Calculated properties

- tetragonal MgCdSn$_{2}$As$_{4}$ [I$\bar{4}$, tetragonal], electrons in the conduction band: r2SCAN + SOC (remark: The undoped crystal's own electrons and holes change the coefficient by 10 μV/K or more up to 10¹⁸ per cm³ at 900 K, and the second set's often at heavier doping and lower temperature too. Those values hang on the gap, and on giving electrons and holes the same relaxation time. r2SCAN usually makes a gap too narrow. HSE06 gives these bands a gap of 0.80 eV) Seebeck coefficient at 600 K (doping 1e+18 per cm³) -227 μV/K, Seebeck coefficient at 600 K (doping 1e+19 per cm³) -90 μV/K
- orthorhombic CdAsP [I2$_{1}$2$_{1}$2$_{1}$, orthorhombic], valence-band holes: r2SCAN + SOC (remark: The undoped crystal's own electrons and holes change the coefficient by 10 μV/K or more up to 10¹⁸ per cm³ at 900 K, and the second set's often at heavier doping and lower temperature too. Those values hang on the gap, and on giving electrons and holes the same relaxation time. r2SCAN usually makes a gap too narrow. HSE06 gives these bands a gap of 1.16 eV) Seebeck coefficient at 600 K (doping 1e+18 per cm³) 612 μV/K, Seebeck coefficient at 600 K (doping 1e+19 per cm³) 415 μV/K, Seebeck coefficient at 600 K (doping 1e+20 per cm³) 223 μV/K, Seebeck coefficient at 600 K (doping 1e+21 per cm³) 70 μV/K
- tetragonal NdTe$_{2}$ [P4/nmm, tetragonal], electrons in the conduction band: r2SCAN + SOC (remark: The undoped crystal's own electrons and holes change the coefficient by 10 μV/K or more up to 10²⁰ per cm³ at 300 K, up to 10²¹ at 600 K and up to 10²¹ at 900 K, and the second set's often at heavier doping and lower temperature too. Those values, of which some even have their sign reversed, hang on the overlap, and on giving electrons and holes the same relaxation time. r2SCAN can close a real gap) Seebeck coefficient at 600 K (doping 1e+18 per cm³) 1 μV/K, Seebeck coefficient at 600 K (doping 1e+19 per cm³) 1 μV/K, Seebeck coefficient at 600 K (doping 1e+20 per cm³) 2 μV/K, Seebeck coefficient at 600 K (doping 1e+21 per cm³) 0 μV/K
- orthorhombic Cd$_{2}$ZnO$_{3}$ [Imm2, orthorhombic], electrons in the conduction band: r2SCAN + SOC (remark: The undoped crystal's own electrons and holes change the coefficient by 10 μV/K or more up to 10¹⁸ per cm³ at 600 K and up to 10¹⁹ at 900 K, and the second set's often at heavier doping and lower temperature too. Those values hang on the gap, and on giving electrons and holes the same relaxation time. r2SCAN usually makes a gap too narrow. HSE06 gives these bands a gap of 1.25 eV) Seebeck coefficient at 600 K (doping 1e+18 per cm³) -151 μV/K, Seebeck coefficient at 600 K (doping 1e+19 per cm³) -119 μV/K, Seebeck coefficient at 600 K (doping 1e+20 per cm³) -50 μV/K
- triclinic CuZn$_{3}$InS$_{5}$ [P1, triclinic], valence-band holes: HSE06 + SOC Seebeck coefficient at 600 K (doping 1e+18 per cm³) 668 μV/K, Seebeck coefficient at 600 K (doping 1e+19 per cm³) 470 μV/K, Seebeck coefficient at 600 K (doping 1e+20 per cm³) 280 μV/K, Seebeck coefficient at 600 K (doping 1e+21 per cm³) 118 μV/K
- monoclinic Ba$_{2}$ZnBiP [P2$_{1}$/m, monoclinic], valence-band holes: r2SCAN + SOC (remark: The undoped crystal's own electrons and holes change the coefficient by 10 μV/K or more up to 10¹⁸ per cm³ at 600 K and up to 10¹⁹ at 900 K, and the second set's often at heavier doping and lower temperature too. Those values hang on the gap, and on giving electrons and holes the same relaxation time. r2SCAN usually makes a gap too narrow. HSE06 gives these bands a gap of 0.64 eV) Seebeck coefficient at 600 K (doping 1e+18 per cm³) 300 μV/K, Seebeck coefficient at 600 K (doping 1e+19 per cm³) 264 μV/K, Seebeck coefficient at 600 K (doping 1e+20 per cm³) 114 μV/K
- monoclinic Rb$_{2}$(OH)Br [P2$_{1}$/m, monoclinic], electrons in the conduction band: r2SCAN + SOC Seebeck coefficient at 600 K (doping 1e+18 per cm³) -467 μV/K, Seebeck coefficient at 600 K (doping 1e+19 per cm³) -272 μV/K, Seebeck coefficient at 600 K (doping 1e+20 per cm³) -106 μV/K
- orthorhombic KNbO$_{3}$, valence-band holes: r2SCAN + SOC Seebeck coefficient at 600 K (doping 1e+18 per cm³) 791 μV/K, Seebeck coefficient at 600 K (doping 1e+19 per cm³) 592 μV/K, Seebeck coefficient at 600 K (doping 1e+20 per cm³) 394 μV/K, Seebeck coefficient at 600 K (doping 1e+21 per cm³) 200 μV/K
- cubic MgGeF$_{6}$ [Fm$\bar{3}$m, cubic], electrons in the conduction band: r2SCAN + SOC Seebeck coefficient at 600 K (doping 1e+18 per cm³) -518 μV/K, Seebeck coefficient at 600 K (doping 1e+19 per cm³) -322 μV/K, Seebeck coefficient at 600 K (doping 1e+20 per cm³) -142 μV/K
- tetragonal Cd$_{4}$BeS$_{5}$ [I$\bar{4}$, tetragonal], electrons in the conduction band: r2SCAN + SOC Seebeck coefficient at 600 K (doping 1e+18 per cm³) -377 μV/K, Seebeck coefficient at 600 K (doping 1e+19 per cm³) -191 μV/K, Seebeck coefficient at 600 K (doping 1e+20 per cm³) -62 μV/K
- orthorhombic As$_{2}$O$_{5}$, electrons in the conduction band: r2SCAN + SOC Seebeck coefficient at 600 K (doping 1e+18 per cm³) -470 μV/K, Seebeck coefficient at 600 K (doping 1e+19 per cm³) -275 μV/K, Seebeck coefficient at 600 K (doping 1e+20 per cm³) -108 μV/K
- tetragonal Ba$_{2}$ScO$_{3}$F [I4mm, tetragonal], valence-band holes: r2SCAN + SOC Seebeck coefficient at 600 K (doping 1e+18 per cm³) 731 μV/K, Seebeck coefficient at 600 K (doping 1e+19 per cm³) 533 μV/K, Seebeck coefficient at 600 K (doping 1e+20 per cm³) 336 μV/K, Seebeck coefficient at 600 K (doping 1e+21 per cm³) 158 μV/K